First-principles data

Within r2SCAN+rVV10 on r2SCAN geometries, an Ni atom dissolved interstitially in amorphous ZrO₂ (q = 0, mean over supercells) (remark: not checked against measurements; a learned potential made the glass) is found to have a barrier to diffuse 10 Å from its lowest-energy site of 1.84 eV. An O atom (bonded to 3 In and 1 Zn at 2.06 to 2.40 Å) in amorphous In-Zn-O with In:Zn = 2:1 (quenched structure 4, no defects) was studied in HSE06 on r2SCAN geometries (remark: such values missed their lab check; a learned potential made the glass), where its C_Q(¹⁷O) equals 3.07 MHz. The reaction Ge-H* + Zr(NMe2)4 → Ge-NMe2* + ZrH(NMe2)3 (ligand's swap with surface hydrogen) on H-terminated Ge(100)-(2×1) with one H per dimer atom (1.28 nm² surface cell) was studied in r2SCAN+rVV10, where its zero-point vibrational energy (ZPVE) correction to the barrier height, measured from the adsorbed state equals 0.01 eV, its zero-point energy correction to the transition-state energy relative to the separated reactants equals 0.02 eV, its zero-point correction to E_ads before reaction equals 0.01 eV and its ZPE(separated products) − ZPE(separated reactants) equals -0.01 eV. Within HSE, the Sc_Hf-Sc_Hf complex in monoclinic HfO₂ [P2₁/c, no. 14] (charge -1, spin 1/2, about C1 symmetry, nucleus: O with 2 Hf at 2.02 to 2.11 Å and 1 Sc at 2.06 Å, 2.77 Å from the atom with the most spin) (remark: this charge is never the stable one) is found to have a p contribution to the site's PAW-sphere spin magnetisation of 0.025 electrons.